First-principles data

Within GGA-PBE, Cd2Zn6SeS5Te2 [Cmm2, No. 35] ((001)-plane biaxial strain: -1%) is found to have an E(ε) − E(0) of 1.193 meV per atom and a ⟨σ∥⟩ (tension positive) of -0.692 GPa. Within GGA-PBE, LuGa3O6 [Cm] (-1.2% biaxial strain in the (010) plane) is found to have an E(ε) − E(0) of 3.249 meV per atom and a ⟨σ∥⟩ (tension positive) of -3.383 GPa. AuCu3Sn4 [C2/m] (-0.8% biaxial strain in the (001) plane) was studied in CHGNet 0.3.0 (machine-learned potential), where its E(ε) − E(0) equals 0.423 meV per atom and its ⟨σ∥⟩ (tension positive) equals -0.392 GPa. SnGe3Si2N8 [Pm] (-0.5% biaxial strain in the (010) plane) was studied in GGA-PBE, where its E(ε) − E(0) equals 0.856 meV per atom and its ⟨σ∥⟩ (tension positive) equals -1.949 GPa.